| Crystal | System | Theory | Remark | Zr 3d5/2 BE (vs. E_vac of the adsorbate-free surface, one-point calibration to experiment) [eV] |
|---|---|---|---|---|
| (-111)-oriented monoclinic ZrO2 after surface hydroxylation (4.5 × 10¹⁴ OH/cm² in bridging sites) | Zr atom (in C6H18N3O3Zr; bonded to 3 N, and to 2 O of the surface) of the adsorbed product of the step O-Zr(NMe2)3* + O3 → O-Zr(NMe2)2(NMeCH2-OOOH)* (earlier: Zr(NMe2)4 binds at O-H and loses NMe2 as HNMe2), coverage 0.75 × 10¹⁴ cm⁻² | r2SCAN ΔSCF on r2SCAN+rVV10 geometries | its lab check passed, but had no case like this; its calibration, in a metal, may not carry over; the product may have lower forms; less sure for a transition metal in a compound | 185.41 |